Calculated properties

interstitial H near the pseudomorphic In0.5Ga0.5As/InP(001) interface, in InP, 7.0 Å from interface 1, +1 charge state attached to 1 P, -1 charge state attached to 1 In; HSE06 (remark: one site in one model; its depth differs with its charge); net spin moment (charge state +1): 0.00 μB; length of the H atom's shortest bond, to P (charge state +1): 1.417 Å; intrinsic atomic orbital (IAO) charge of the H atom (charge state +1): -0.04 e
F-43m InSb host with germanium incorporated at 3.12% of the indium lattice positions (4.5×10²⁰ cm⁻³), neutral dopants in a periodic supercell, lattice constants fixed at the undoped r2SCAN+rVV10 values, without SOC; r²SCAN (remark: the same calculation in HSE06 missed its lab check); computed change in the band gap (undoped host with as many electrons in jellium): -0.002 eV
(001)-oriented monoclinic HfO2 on amorphous SiO2, Si atom (bonded to 4 O at 1.61 to 1.65 Å; 2.6 Å from the defect's centre; 1.2 Å into the amorphous SiO2 from the interface) at an O vacancy (charge +2; 0.6 Å into the amorphous SiO2 from the interface) in a stack; HSE06 (remark: one small model of the interface); intrinsic-atomic-orbital (IAO) charge of Si (ground state): 1.76 e
amorphous In-Zn-O with In:Zn = 2:1, In atom (bonded to 5 O; to 6 O without the defect; 2.51 Å from the defect) at an O vacancy (charge +2; the missing O was bonded to 4 In and 1 Zn; nearest metals Zn at 2.3 Å, In at 2.4 Å, In at 2.4 Å, In at 2.5 Å and In at 2.8 Å); r²SCAN (remark: such values missed their lab check, which had only other elements; a learned potential made the glass; includes a lasting rearrangement of the glass); quadrupole coupling C_Q of ¹¹⁵In: -296 MHz; field-gradient asymmetry η: 0.49
wurtzite GaN with Sr on 8.33% of the cation sites and Hf on 8.33% of the cation sites, stress-free, one quasi-random Ga40Sr4Hf4N48 cell, single domain; LDA (remark: not checked against measurements); elastic constant C11: 289 GPa; elastic constant C12: 133 GPa; elastic constant C13: 108 GPa; elastic constant C33: 299 GPa; elastic constant C44: 76 GPa
amorphous In-Zn-O with In:Zn = 5:1, Zn atom (bonded to 4 O; to 5 O without the defect; 2.55 Å from the defect) at interstitial H (charge -1; as a hydroxyl; nearest metals Zn at 2.5 Å, In at 2.7 Å, In at 2.9 Å, In at 2.9 Å and In at 3.1 Å); r²SCAN (remark: not checked against measurements; a learned potential made the glass; it may ionize in a larger cell; metals trap two of the electrons, and in HSE06 such forms are almost never as stable as charge +1; includes a lasting rearrangement of the glass; without the cell's charged background, about 0.2 eV higher per unit of positive charge; with the core hole its sign may differ); initial-state Zn 1s binding-energy shift (relative to its element's mean in the defect-free film): 0.50 eV; initial-state Zn 1s binding-energy shift (relative to the same atom without the defect): 0.20 eV
N2H4* decomposition to 2 NH2* on the (111) surface of iridium already carrying 1.9 cyclopentadienyl (Cp) groups per square nanometer, surface cell area 1.61 nm²; rev-vdW-DF2 (remark: this method missed its lab check on clean surfaces' barriers; the layer has a lower arrangement that the search missed; any barrier to entering the layer is left out); energy of the transition state relative to the gas-phase reactant: -1.02 eV
beta-trisilicon tetranitride (space group P63/m, hexagonal), aluminum–silicon defect pair (AlSi–SiN), on N bonded to 3 Si at 1.73 Å on average, magnetization 1 μB per cell at charge +1 and 0 μB per cell at charge 0; DD-r2SCAN (remark: one charge is never the lowest (negative U); the pair isn't bound at some charges; such values missed their lab check); vertical emission energy if radiative (electron capture at charge +1): 3.50 eV; vertical photoionization energy (electron release from charge 0): 5.56 eV; vertical emission energy if radiative (hole capture at charge 0): 1.39 eV; vertical photoionization energy (hole release from charge +1): 3.45 eV
OH-terminated α-cristobalite SiO2(101) with 4.9 OH nm⁻² as single silanols, reaction Si-O-H* + Sn(NMe2)4 → Si-O-Sn(NMe2)3* + HNMe2 (next cycle's ligand exchange; following O-H* + SiCl4 → O-SiCl3* + HCl and then O-SiCl3* + H2O → O-SiCl2(OH)* + HCl and then O-SiCl2(OH)* + H2O → O-SiCl(OH)2* + HCl and then O-SiCl(OH)2* + H2O → O-Si(OH)3* + HCl; the grafted Si is bonded to one O of the surface), 1.63 nm² supercell; HSE06-D3(BJ)//r2SCAN+rVV10; computed gap of the thin slab with its surface states (before the step): 7.65 eV; highest occupied level of the slab (before the step, relative to vacuum): -8.90 eV; lowest unoccupied level of the slab (before the step, relative to vacuum): -1.25 eV; computed gap of the thin slab with its surface states (at the transition state): 4.54 eV; computed gap of the thin slab with its surface states (after the step, with any gaseous product gone): 4.64 eV; highest occupied level of the slab (after the step, with any gaseous product gone, relative to vacuum): -5.96 eV
amorphous Ga-Zn-O with Ga:Zn = 5:1, O atom (bonded to 2 Ga and 1 Zn; 3.17 Å from the defect) at an O vacancy (charge 0; the missing O was bonded to 2 Ga and 1 Zn; nearest metals Ga at 1.3 Å, Zn at 1.8 Å, Ga at 2.4 Å, Ga at 2.9 Å and Zn at 3.5 Å); LAK on r2SCAN geometries (remark: such values missed their lab check; a learned potential made the glass); quadrupole coupling C_Q of ¹⁷O: 4.73 MHz
cubic diamond (carbon), germanium–oxygen defect pair (GeC–OC), charge -1, spin 1/2, about C1 symmetry, nucleus: C with 3 C at 1.48 to 1.49 Å, with the most spin; HSE06; principal ¹³C hyperfine value (smallest in size): 86.9 MHz; principal ¹³C hyperfine value (middle in size): 88.6 MHz; principal ¹³C hyperfine value (largest in size): 308 MHz; core-polarization part of the isotropic ¹³C hyperfine coupling: -87.9 MHz
IGZO (space group R3m, rhombohedral), zirconium atom occupying an indium lattice site (ZrIn), ordered model, q = +1, n_def = 1×10²⁰ cm⁻³, T = 300 K, BTE-RTA without phonon-carrier scattering; PBEsol (partly with r2SCAN force constants) + T-matrix and Boltzmann transport (remark: the same calculation in r2SCAN missed its lab check on dopants that give free carriers; the defect's scattering is probably a little low; the change in the bonds probably reaches beyond the atoms calculated; the real, disordered material conducts heat much less well); phonon mean free path (below which 50% of the heat is carried): 180 nm
V at the Σ11 (332)[1-10] symmetric tilt grain boundary in bcc Mo, substituting on the most compressed Mo site, one solute atom per 0.93 nm²; r²SCAN (remark: this method missed its lab check); segregation energy from a substitutional site in bulk Mo (negative if bound): 0.07 eV
H2PO4⁻-mediated Si–N bond breaking in the Si(NH2)(OH)2-NHSiH3 cluster model of silicon nitride in water, extra explicit waters: 3, etchant: 1 M, mechanism: associative; r2SCAN-D4/SMD//B3LYP-D4 (remark: this method missed its lab check; the change with temperature is unreliable; probably overstates the barrier, as another protonated group would leave first; ωB97M-V's Si-N barriers are far below those from measured etch rates); log10 of the Eyring rate per bond in s⁻¹ (80 °C, 1 mol/L of etchant): 8.0; log10 of the Eyring rate per bond in s⁻¹ (160 °C, 1 mol/L of etchant): 7.4
ordered Hf0.5Zr0.5O2 (space group Pc, monoclinic), lanthanum–tantalum defect pair (LaZr–TaHf), polar orthorhombic phase, Hf and Zr in alternate (001) planes, charge +1, spin 1/2, about C1 symmetry, nucleus: Hf with 7 O at 2.01 to 2.33 Å, 2.08 Å from the atom with the most spin; r2SCAN on HSE06 geometries (remark: a lower, rearranged state exists; the isotropic part lacks core polarization); isotropic ¹⁷⁷Hf hyperfine coupling a: -20.8 MHz; axial ¹⁷⁷Hf hyperfine coupling b (A∥ = a + 2b): -0.90 MHz
Ti5Si3(0001) slab with one Zn atom substituted at the Si site 2.6 Å below its Si/Ti-terminated surface; rev-vdW-DF2; height of Zn above the clean surface's top atoms: -2.57 Å; displacement of Zn from the lattice site: 0.03 Å; distance from Zn to the nearest Ti: 2.61 Å; distance from Zn to the nearest Si: 2.96 Å; Bader charge of Zn: -1.24 e; largest displacement of a host atom: 0.07 Å
F-43m AlP host with silicon incorporated at 1.56% of the aluminum lattice positions (3.8×10²⁰ cm⁻³), periodic dopants in charge state q = 0, undoped lattice parameters from r2SCAN, w/o SOC; HSE06 on r2SCAN geometries (remark: this method missed its lab check); Fermi level above the valence band edge: 2.478 eV; optical effective mass of the electrons: 0.381 m_e; unscreened plasma energy: 1.17 eV
zinc-blende ZnSe (space group F-43m, cubic), phosphorus atom occupying a zinc lattice site (PZn), 1×10²⁰ cm⁻³ of defects in the +1 charge state, neglecting phonon-carrier scattering; r2SCAN + T-matrix and Boltzmann transport (remark: this method missed its lab check on dopants that give free carriers; the defect's scattering is probably a little low); lattice thermal conductivity at 300 K (free paths limited by boundaries to 20 nm): 3.01 W/(m K); lattice thermal conductivity at 300 K (free paths limited by boundaries to 100 nm): 4.76 W/(m K); lattice thermal conductivity at 300 K (free paths limited by boundaries to 1000 nm): 6.40 W/(m K)
polar Pca2₁ phase of Hf0.5Zr0.5O2 with 3.12 cat.% Sr and compensating vacancies on 1.56% of O sites, -1% biaxial strain relative to the polar phase's (111) plane, lowest-energy orientation for this phase, one Zr16Hf15SrO63 SQS cell; LDA (remark: not checked against measurements); energy relative to the polar Pca21 film: 0.0 meV per formula unit
single Ga atom on free-standing ML 1H-WSe2 with an in-plane Se divacancy, both vacancies in the top face at adjacent sites; r2SCAN+rVV10 (remark: this method missed its lab check); binding energy (at its deepest site, against the free atom, positive if bound): 2.44 eV; energy relative to the free atom (at the transition state for passing through): 1.00 eV; energy relative to bulk Ga (at its deepest site): 0.59 eV; energy relative to bulk Ga (at the transition state for passing through): 4.03 eV; energy relative to an adatom on the pristine sheet (at its deepest site): -1.52 eV; energy relative to an adatom on the pristine sheet (at the transition state for passing through): 1.92 eV
the reaction CHCHC* → CHC* + CH* on Al-terminated D023-ZrAl3(110); rev-vdW-DF2 (remark: this method missed its lab check); activation barrier from the adsorbed reactant: 1.36 eV
fluorinated wurtzite ZnO(10-10) with 11.9 F per nm², surface Zn atom (bonded to 3 F and O, and to O of the adsorbate; 1.2 Å below the adsorbate-free surface's top heavy atom) beside intact adsorbed HCOOH, coverage = 0.75/nm2; r2SCAN+rVV10 (remark: the surface is metastable, as it has a lower form; at best metastable, as a reacted form is lower); shortest bond length Zn-F: 1.96 Å; longest bond length Zn-F: 2.16 Å; bond length Zn-O: 2.06 Å; bond length Zn-O (to the adsorbate): 2.11 Å
free-standing (001) slab of polar orthorhombic (Pca21) ZrO2 with 6 cation layers, polar direction c, 1×2 lateral cell, positive face capped with 2 OH⁻ and negative face with 2 H⁺, 1 Mg atoms on the Zr sublattice and 1 vacant O site per 53 Å² cell, dopants confined to the outermost cation layer of the positive-polarity face; r2SCAN+rVV10 (remark: this method missed its lab check; the doped film is only metastable; includes a lasting rearrangement of the host; the doped film is only metastable with the dopants in the middle; includes a rearrangement of a face with the dopants in the middle); segregation energy from the film's middle (negative if favorable): -0.320 eV per Mg
polar Pca2₁ phase of ZrO2 with 3.12 cat.% Zn and compensating vacancies on 1.56% of O sites, (111) film, -2% biaxial strain, Zr31ZnO63 SQS cell, homogeneous polarization switching with polar and spacer layers interchanged; LDA (remark: the same calculation in r2SCAN+rVV10 missed its lab check; real films switch at far lower fields); intrinsic coercive field from the path's steepest slope (forward): 10.0 MV/cm; intrinsic coercive field from the path's steepest slope (backward): 7.7 MV/cm